Computed values

CsMo2O2(PO4)(P2O7) (P2/c, no. 13); r2SCAN+U and HSE06; highest polar LO phonon frequency 1264 1/cm
KSr4(BO3)3 (Ama2); DFT-r2SCAN; highest polar LO phonon frequency 1341 1/cm
Cu2In2SiS6 (Cc); DFT-r2SCAN; highest polar LO phonon frequency 587 1/cm
CuH10C10P2O2I (C2, no. 5); r2SCAN and r2SCAN+rVV10; highest polar LO phonon frequency 3554 1/cm
thallium iron sulfide TlFeS2 (C2/m, no. 12); r2SCAN and HSE06; highest polar LO phonon frequency 397 1/cm
α-K2Te2; r2SCAN and r2SCAN+rVV10; highest polar LO phonon frequency 150 1/cm
CdC4N2H4Cl2 (C2/m, no. 12); r2SCAN and r2SCAN+rVV10; highest polar LO phonon frequency 3193 1/cm
WOBr4 (I4, no. 79); r2SCAN and r2SCAN+rVV10; highest polar LO phonon frequency 841 1/cm